Chevrel-phase Mo6AgS8, uniaxially strained by +0.75% along [1-100] / PET-MAD-S 1.6 (machine-learned potential) / V/N: 18.7 Å3/atom
TiGa3 (Pm-3m, no. 221), at the lattice parameters of ScGa3 / PET-OMat-S (machine-learned potential) (remark: without LO-TO splitting) / highest phonon wavenumber at q = 0 (without LO–TO splitting): 191 cm^-1
Pb3HfTi2O9 (Pmm2, no. 25) / r²SCAN (remark: doubtful) / reciprocal of the direction-averaged inverse hole effective mass: 0.545 m0
Sc2BiSbSe4Te2, sheet, -2% biaxial strain in its plane / GGA-PBEsol / reciprocal of the direction-averaged inverse hole effective mass: 0.399 m0 / elastic strain energy: 6.820 meV atom⁻¹ / mean in-plane 2D stress (positive = tensile): -1.945 N/m
dolomite CaMgC2O6 (R-3, no. 148), (0001) biaxial strain, ε_∥ = -3.6%, ε_⊥ = 0 / HSE06@PBE / calculated electronic band gap: 7.28 eV
NaAgClBr (R3m), -1.5% biaxial strain in the (0001) plane / RPBE / elastic strain energy: 1.137 meV atom⁻¹ / direction-averaged in-plane stress σ_ip (positive for tension): -0.468 GPa
SnPS3 (Pc) / rVV10 / reciprocal of the direction-averaged inverse hole effective mass: 0.743 m0
Zr2SSe3 (P3m1) / rev-vdW-DF2 (remark: doubtful: the gap is so narrow that the bands may be inverted) / reciprocal of the direction-averaged inverse hole effective mass: 0.249 m0
Mn2PtNi5 (P4/mmm, no. 123), uniaxially strained by -3% along [100] / LDA / near-Fermi-level density of states (DOS, window half-width ≈ 0.2 eV): 1.286 states/eV per atom / degree of spin polarisation around E_F: 22.75 % / highest spin magnetic moment among all atomic sites: 2.983 Bohr magnetons
Sr3CdF8 (Pm-3m) / GGA-PBE / elastic constant C44: 19.50 GPa / Hill-averaged Poisson ratio: 0.334 / polycrystalline longitudinal elastic wave velocity v_l: 4.809 km/s / aggregate shear-wave velocity V_S: 2.399 km/s / elastic Debye temperature θ_D: 318.1 K
TaNbP2 (Pmm2, no. 25) / LDA / V/N: 15.3 Å3/atom
Hf2Ti3N5 (C2/m, no. 12), biaxial ε_∥ = -2.4%, (001) plane / SevenNet-0 (machine-learned potential) / elastic strain energy: 17.06 meV atom⁻¹ / direction-averaged in-plane stress σ_ip (positive for tension): -11.10 GPa
KYHf2O6 (I-42m) / PBE+U / calculated electronic band gap: 4.15 eV
GaTe, sheet / HSE06@PBE / calculated electronic band gap: 2.18 eV
GaAlNP (Pmm2, no. 25), uniaxially strained by -0.75% along [100] / GGA-PBEsol / elastic strain energy: 0.514 meV atom⁻¹ / σ_uniaxial (tensile > 0): -1.380 GPa
HgZnSe2 (P3m1, no. 156) / vdW-DF-cx / calculated electronic band gap: 0.00 eV
SnSi3CGe3 (Cm), +1% uniaxial strain along [100] / GFN1-xTB (tight binding) / V/N: 20.2 Å3/atom
Pb2TiSnO6 (P4/mmm) / LAK (remark: doubtful: it includes the strain energy of another functional's geometry) / ΔH_f: -2.19 eV atom⁻¹
LaZrBr2, ultrathin sheet / r²SCAN / near-Fermi-level density of states (DOS, window half-width ≈ 0.2 eV): 1.062 states/eV per atom
Al2Se3 (R3, no. 146), biaxial ε_∥ = +2.25%, (0001) plane / PBE+D4 / reciprocal of the direction-averaged inverse hole effective mass: 1.303 m0 / elastic strain energy: 7.168 meV atom⁻¹ / direction-averaged in-plane stress σ_ip (positive for tension): 2.010 GPa
TiSi3O8 (P3m1, no. 156), uniaxially strained by +2.4% along [1-100] / GGA-PBEsol / calculated electronic band gap: 4.25 eV
CoCuMo2 (P4/mmm, no. 123) / LAK (remark: doubtful: it includes the strain energy of another functional's geometry) / ΔH_f: 0.39 eV atom⁻¹
RbLaTiO4 (I4mm), -0.8% biaxial strain in the (100) plane / GGA-PBEsol / elastic strain energy: 1.031 meV atom⁻¹ / direction-averaged in-plane stress σ_ip (positive for tension): -1.137 GPa
TaNbC2 (P-6m2, no. 187), biaxial ε_∥ = +1.2%, (10-10) plane / GGA-PBE / near-Fermi-level density of states (DOS, window half-width ≈ 0.2 eV): 0.217 states/eV per atom / elastic strain energy: 6.157 meV atom⁻¹ / direction-averaged in-plane stress σ_ip (positive for tension): 7.604 GPa
CuPt-ordered In2PAs (R3m), -1% uniaxial strain along [0001] / PET-MAD-S 1.6+D3(BJ) (machine-learned potential) / V/N: 26.5 Å3/atom
Si2Al3 (Immm, no. 71) / LDA / calculated electronic band gap: 0.00 eV
Ba2InTaO6 (P4/mmm, no. 123) / PET-OMAD-S (machine-learned potential) / softest optical mode frequency at q = 0 (negative if unstable): -101.0 cm^-1
PtAl7 (R-3m, no. 166) / EAM (force field) (remark: doubtful: it relaxed to a cell whose proportions differ from the given one's by over 8%) / G_H: 33.59 GPa / VRH-averaged elastic modulus E: 89.26 GPa / elastic constant C11: 157.7 GPa / elastic constant C12: 78.71 GPa / elastic constant C13: 60.79 GPa / elastic constant C33: 97.48 GPa
CoSe (P63/mmc), -3.6% uniaxial strain along [0001], other dimensions held / GGA-PBEsol / average distance from each atom to its closest neighbor: 2.390 angstrom / shortest Co–neighbor distance in the first coordination shell: 2.390 angstrom / longest Co bond length in the first coordination shell: 2.460 angstrom
CdSn5O6 (Cm, no. 8), uniaxially strained by +1.5% along [100] / r2SCAN+rVV10 / calculated minimum direct band gap: 1.444 eV
Zr2PtNiGe2 (P-4m2, no. 115) / r2SCANh / calculated minimum direct band gap: 1.249 eV
SnSiO4 (P2_1, no. 4), biaxial ε_∥ = +0.5%, (010) plane / SevenNet-l3i5+D3(BJ) (machine-learned potential) / elastic strain energy: 0.137 meV atom⁻¹ / direction-averaged in-plane stress σ_ip (positive for tension): 0.293 GPa